{"compound": "Ag2CdZn3Ga2S8", "space_group": "P1", "method": "r2SCAN with HSE06 band edges", "p-type Fermi-level pinning energy relative to the valence band maximum [eV]": 0.68, "n-type pinning energy below the conduction band minimum [eV]": 0.71}